Pd2AuSn intermetallic in P4/mmm, point defect V_Sn[0], 32 atoms per supercell, pure elements as reference | PET-OMat-S (machine-learned potential) | formation energy 1.10 eV
ordered In0.125Ga0.875P in Amm2, point defect V_P[0] (site 3 of 4), 32 atoms per supercell, pure elements as reference | PET-MAD-S 1.6 (machine-learned potential) | formation energy 3.58 eV
Pt2Cu3 in Pm, neutral Pt vacancy (site 1 of 4), 30-atom cell, Cu-rich | HSE (remark: doubtful: it includes the strain energy of another functional's geometry) | formation energy 1.10 eV
TaFe2Ni9 intermetallic in P4/mmm, point defect V_Ni[0] (site 2 of 4), 48 atoms per supercell, pure elements as reference | r²SCAN | formation energy 1.70 eV
Tl2Cu2ZrS4 in C2/m, neutral S-on-Cu antisite, 27-atom cell, from the pure elements | GGA-PBEsol | formation energy 1.39 eV
SrMg2N2 in P4mm, neutral Sr vacancy, 30-atom cell, from the pure elements | r²SCAN | formation energy 4.14 eV
IrCuIn4 intermetallic in Fmmm, point defect V_Ir[0], 24 atoms per supercell, pure elements as reference | GGA-PBEsol | formation energy 0.86 eV
HfNiZn11 intermetallic in P-1, point defect V_Zn[0] (next to 1 Hf, 1 Ni and 12 Zn), 26 atoms per supercell, pure elements as reference | vdW-DF2 (remark: doubtful: it includes the strain energy of another functional's geometry) | formation energy -0.02 eV